First-principles data

Compound  Space group  Case  Method  Result
HfNbCSb  P-3m1  -  PET-OMAD-S (machine-learned potential)  shear modulus (Hill average) 81.15 GPa; Young's modulus (Hill average) 208.3 GPa; elastic constant C11 243.8 GPa; elastic constant C12 105.1 GPa; elastic constant C13 123.0 GPa; elastic constant C33 256.2 GPa
CaFeCoSiGe  P4mm  -  MACE-MPA-0 (machine-learned potential)  shear modulus (Hill average) 53.72 GPa; Young's modulus (Hill average) 136.4 GPa; elastic constant C11 160.0 GPa; elastic constant C12 50.09 GPa; elastic constant C13 79.04 GPa; elastic constant C33 153.3 GPa
L21 AlCo2Zr  -  constrained to the ZrCo2Ga lattice  PET-OMat-S (machine-learned potential)  shear modulus (Hill average) 76.00 GPa; Young's modulus (Hill average) 196.0 GPa; elastic constant C11 245.3 GPa; elastic constant C12 110.4 GPa; elastic constant C44 82.27 GPa; Poisson's ratio (Hill average) 0.290
Ga2Al4P5As  P3m1  -  GFN1-xTB (tight binding)  shear modulus (Hill average) 33.72 GPa; Young's modulus (Hill average) 84.95 GPa; elastic constant C11 109.9 GPa; elastic constant C12 37.96 GPa; elastic constant C13 29.84 GPa; elastic constant C33 115.1 GPa
In2CuAg2  No. 12  -  PET-OMat-S (machine-learned potential)  shear modulus (Hill average) 19.92 GPa; Young's modulus (Hill average) 54.24 GPa; Poisson's ratio (Hill average) 0.361; longitudinal speed of sound in a polycrystal 3.227 km/s; transverse speed of sound in a polycrystal 1.503 km/s; elastic Debye temperature 188.3 K
YTaBi2O8  Immm  -  DFT (PBEsol)  shear modulus (Hill average) 61.25 GPa; Young's modulus (Hill average) 161.9 GPa; highest zone-centre vibration of the computed cell 785.1 cm⁻¹; Poisson's ratio (Hill average) 0.322; longitudinal speed of sound in a polycrystal 5.410 km/s; transverse speed of sound in a polycrystal 2.775 km/s
AuZnPd2Pt4Mg8  No. 10  -  PET-MAD-S 1.6 (machine-learned potential)  shear modulus (Hill average) 24.54 GPa; Young's modulus (Hill average) 67.80 GPa; Poisson's ratio (Hill average) 0.382; longitudinal speed of sound in a polycrystal 3.686 km/s; transverse speed of sound in a polycrystal 1.613 km/s; elastic Debye temperature 215.4 K
TaZrK2O6  No. 225  -  MACE-MPA-0 (machine-learned potential)  shear modulus (Hill average) 73.88 GPa; Young's modulus (Hill average) 188.4 GPa; elastic constant C11 280.4 GPa; elastic constant C12 69.08 GPa; elastic constant C44 57.94 GPa; Poisson's ratio (Hill average) 0.275
InHO  No. 2  -  rev-vdW-DF2  shear modulus (Hill average) 12.04 GPa; Young's modulus (Hill average) 31.40 GPa; Poisson's ratio (Hill average) 0.304
AlIn5N4P2  No. 156  -  PET-OMat-S (machine-learned potential)  shear modulus (Hill average) 32.14 GPa; Young's modulus (Hill average) 86.25 GPa; elastic constant C11 125.9 GPa; elastic constant C12 66.68 GPa; elastic constant C13 66.44 GPa; elastic constant C33 176.2 GPa
Ir2Ag3Cu2  C2/m  -  MACE-MPA-0 (machine-learned potential)  shear modulus (Hill average) 38.60 GPa; Young's modulus (Hill average) 105.2 GPa; Poisson's ratio (Hill average) 0.362; longitudinal speed of sound in a polycrystal 3.716 km/s; transverse speed of sound in a polycrystal 1.727 km/s; elastic Debye temperature 233.2 K
TaW2TiSi4  No. 25  -  PET-OMAD-S (machine-learned potential)  shear modulus (Hill average) 57.11 GPa; Young's modulus (Hill average) 156.0 GPa; Poisson's ratio (Hill average) 0.365; longitudinal speed of sound in a polycrystal 5.192 km/s; transverse speed of sound in a polycrystal 2.390 km/s; elastic Debye temperature 327.2 K
Cu5NiPt4  No. 12  -  EAM (force field)  shear modulus (Hill average) 48.31 GPa; Young's modulus (Hill average) 132.9 GPa; Poisson's ratio (Hill average) 0.376; longitudinal speed of sound in a polycrystal 3.947 km/s; transverse speed of sound in a polycrystal 1.762 km/s; elastic Debye temperature 256.1 K
MgCd3Ti4Bi4  Amm2  -  PET-OMat-S (machine-learned potential)  shear modulus (Hill average) 24.64 GPa; Young's modulus (Hill average) 64.93 GPa; Poisson's ratio (Hill average) 0.318; longitudinal speed of sound in a polycrystal 3.359 km/s; transverse speed of sound in a polycrystal 1.736 km/s; elastic Debye temperature 202.0 K
CeAsSb  No. 129  -  DFT (PBEsol)  shear modulus (Hill average) 44.16 GPa; Young's modulus (Hill average) 111.8 GPa; elastic constant C11 143.8 GPa; elastic constant C12 82.71 GPa; elastic constant C13 39.12 GPa; elastic constant C33 120.0 GPa
GaPt2RhSc4  No. 166  -  MACE-MPA-0 (machine-learned potential)  shear modulus (Hill average) 42.39 GPa; Young's modulus (Hill average) 113.3 GPa; elastic constant C11 179.4 GPa; elastic constant C12 89.54 GPa; elastic constant C13 77.86 GPa; elastic constant C33 189.1 GPa
KLaBr4  P4/mmm  -  BEEF-vdW  shear modulus (Hill average) 9.73 GPa; Young's modulus (Hill average) 25.61 GPa; elastic constant C11 43.82 GPa; elastic constant C12 27.05 GPa; elastic constant C13 9.98 GPa
antiperovskite SnCa3O  No. 221  -  DFT (PBEsol)  shear modulus (Hill average) 49.78 GPa; Young's modulus (Hill average) 117.0 GPa; elastic constant C11 118.5 GPa; elastic constant C12 30.68 GPa; elastic constant C44 54.12 GPa; Poisson's ratio (Hill average) 0.175
Cu3Y3SeS5  No. 157  -  PET-OMat-S (machine-learned potential)  shear modulus (Hill average) 34.43 GPa; Young's modulus (Hill average) 89.27 GPa; elastic constant C11 129.5 GPa; elastic constant C12 43.84 GPa; elastic constant C13 45.51 GPa; elastic constant C33 129.4 GPa
PdSiS  Pca21  -  DFT (PBEsol)  shear modulus (Hill average) 67.96 GPa; Young's modulus (Hill average) 175.1 GPa; Poisson's ratio (Hill average) 0.288; longitudinal speed of sound in a polycrystal 6.291 km/s; transverse speed of sound in a polycrystal 3.431 km/s
In2Ca2SrAs4  No. 1  ordered, space group P1  PET-OMAD-S (machine-learned potential)  shear modulus (Hill average) 20.56 GPa; Young's modulus (Hill average) 50.72 GPa; highest zone-centre vibration of the computed cell 225.6 cm⁻¹; energy relative to the C2/m order -1.989 meV/atom; Poisson's ratio (Hill average) 0.233; longitudinal speed of sound in a polycrystal 3.590 km/s
IrYH6  No. 166  -  PET-OMat-S (machine-learned potential)  shear modulus (Hill average) 36.72 GPa; Young's modulus (Hill average) 94.59 GPa; elastic constant C11 138.5 GPa; elastic constant C12 39.41 GPa; elastic constant C13 42.79 GPa; elastic constant C33 142.1 GPa
Zn4Cd2Sc8MgLi  No. 10  -  PET-OMat-S (machine-learned potential)  shear modulus (Hill average) 29.64 GPa; Young's modulus (Hill average) 76.47 GPa; Poisson's ratio (Hill average) 0.290; longitudinal speed of sound in a polycrystal 4.743 km/s; transverse speed of sound in a polycrystal 2.579 km/s; elastic Debye temperature 313.3 K
In8Cu2AuNi  No. 139  -  DFT (PBEsol)  shear modulus (Hill average) 32.71 GPa; Young's modulus (Hill average) 86.08 GPa; elastic constant C11 112.1 GPa; elastic constant C12 62.78 GPa; elastic constant C13 56.87 GPa; elastic constant C33 123.9 GPa